Computed values

Sc4PAsBiSb (space group P2/m) by r2SCAN+SOC → density of states within about 0.2 eV of the Fermi level 0.206 states/eV per atom
Ir5Ni (space group P4/mmm) by r²SCAN → volume 14 Å³/atom
Cs2WO4 (space group I-42m) by r²SCAN (remark: doubtful) → hole mass (harmonic mean over directions) 7.253 m_e
SnSe2 (space group R-3m), at a pressure of 6 GPa by r2SCAN+rVV10 → lattice constant a 3.739 Å, lattice constant c 17.38 Å, density 6.550 g/cm³, mean distance to the nearest neighbour 2.669 Å, shortest distance from Se to its first shell of neighbours 2.669 Å, longest distance from Se to its first shell of neighbours 2.669 Å [measured: SnSe2 (trigonal, P-3m1) at ambient pressure: density = 6.01 g/cm³]
Zn4Al3GaAs4O4 (space group P1) by r²SCAN (remark: doubtful) → static dielectric constant 14
AlB2N2P (space group I-4m2) by GGA-PBEsol (remark: doubtful: two programs disagree under PBEsol) → lattice thermal conductivity along the c axis at 300 K 46.45 W/(m K)
Hg3S2Se (space group Immm), in the Cd3S2Se lattice by r²SCAN → lowest optical phonon at the zone centre (negative if imaginary) 15.97 cm⁻¹
Lu5YO9 (space group P3m1) by r2SCAN+rVV10 → electron effective mass 0.45 m_e
Ti3Ir2Ge3 (space group P-62m) by PET-OMAD-S (machine-learned potential) → volume 15 Å³/atom
Rh2Cu3 (space group R-3m) by PET-MAD-S 1.6 (machine-learned potential) → elastic constant C44 69.84 GPa, Poisson's ratio (Hill average) 0.292, longitudinal speed of sound in a polycrystal 5.106 km/s, transverse speed of sound in a polycrystal 2.769 km/s, elastic Debye temperature 394.8 K
BaCu2As2 (space group P4/mmm) by rSCAN → density of states within about 0.2 eV of the Fermi level 0.384 states/eV per atom
KCs2P (space group Fm-3m) by MN15 → theoretical band gap 1.7 eV